First-principles data

Calculations on Sr<sub>2</sub>CoSbO<sub>6</sub>(111) (space group C2/m, monoclinic) (terminated by 2 O, with O beneath) with r2SCAN+U yield a height of occupied surface states above the valence-band maximum (VBM) of 0.36 eV and an isotropic surface stress f (tensile positive) of 0.1 N/m.
With r2SCAN meta-GGA, we obtain for Ba<sub>6</sub>PtRu<sub>2</sub>O<sub>12</sub>Cl<sub>2</sub>(10-10) (space group P-3m1, trigonal) (Ba<sub>3</sub>OCl-terminated, with O beneath) a height of occupied surface states above the valence-band maximum (VBM) of 0.21 eV and an isotropic surface stress f (tensile positive) of 0.7 N/m.
Calculations on CaCu<sub>2</sub>O<sub>4</sub>(111) (space group Pmna, orthorhombic) (O-terminated, with Cu beneath) with r2SCAN meta-GGA yield a height of occupied surface states above the valence-band maximum (VBM) of 0.60 eV, an energy separation of unfilled surface states below the conduction-band bottom of 0.19 eV and an isotropic surface stress f (tensile positive) of 0.4 N/m.
Calculations on cubic double perovskite Ba<sub>2</sub>ZnWO<sub>6</sub>(110) (terminated by 2 O, with Ba<sub>2</sub>ZnWO<sub>2</sub> beneath) with r2SCAN meta-GGA yield a height of occupied surface states above the valence-band maximum (VBM) of 0.48 eV and an isotropic surface stress f (tensile positive) of 0.6 N/m.
With r2SCAN meta-GGA, we obtain for LaZnSbO(101) (space group P4/nmm, tetragonal) (Sb-terminated, with ZnO beneath) a height of occupied surface states above the valence-band maximum (VBM) of 0.25 eV and an isotropic surface stress f (tensile positive) of 0.6 N/m.
With r2SCAN+U+rVV10, we obtain for CsNiI<sub>3</sub>(11-20) (space group P6<sub>3</sub>/mmc, hexagonal) (I-terminated, with CsNiI beneath) a height of occupied surface states above the valence-band maximum (VBM) of 0.20 eV and an isotropic surface stress f (tensile positive) of -0.1 N/m.
Calculations on CeTeCl(101) (space group Pnma, orthorhombic) (Cl-terminated, with Ce beneath) with r2SCAN+rVV10 yield a height of occupied surface states above the valence-band maximum (VBM) of 0.41 eV and an isotropic surface stress f (tensile positive) of 1.0 N/m.
With r2SCAN+U, we obtain for AlWO<sub>4</sub>(20-1) (space group C2/m, monoclinic) (O-terminated, with O and Al beneath) a height of occupied surface states above the valence-band maximum (VBM) of 1.41 eV and an isotropic surface stress f (tensile positive) of 2.3 N/m.
Calculations on Ca<sub>3</sub>MgO<sub>4</sub>(102) (space group Pmmm, orthorhombic) (Ca<sub>3</sub>MgO<sub>4</sub>-terminated, with Ca<sub>3</sub>MgO<sub>4</sub> beneath) with r2SCAN meta-GGA yield a height of occupied surface states above the valence-band maximum (VBM) of 0.13 eV, an energy separation of unfilled surface states below the conduction-band bottom of 0.86 eV and an isotropic surface stress f (tensile positive) of 2.3 N/m.
With r2SCAN meta-GGA, we obtain for tetragonal In<sub>2</sub>S<sub>3</sub>(001) (terminated by 2 S, with 2 In, 2 S and In beneath) a height of occupied surface states above the valence-band maximum (VBM) of 0.18 eV and an isotropic surface stress f (tensile positive) of 1.0 N/m.
With r2SCAN meta-GGA, we obtain for the (010) surface of InNbO4 (space group C2/m) (ending in InNbO4 over InNbO4) a height of occupied surface states above the valence-band maximum (VBM) of 0.47 eV, an energy separation of unfilled surface states below the conduction-band bottom of 0.22 eV and an isotropic surface stress f (tensile positive) of 2.1 N/m.
With r2SCAN meta-GGA, we obtain for Mg<sub>2</sub>CdS<sub>3</sub>(100) (space group Fdd2, orthorhombic) (Mg<sub>2</sub>CdS<sub>3</sub>-terminated, with Mg<sub>2</sub>CdS<sub>3</sub> beneath) a height of occupied surface states above the valence-band maximum (VBM) of 0.13 eV and an isotropic surface stress f (tensile positive) of 0.0 N/m.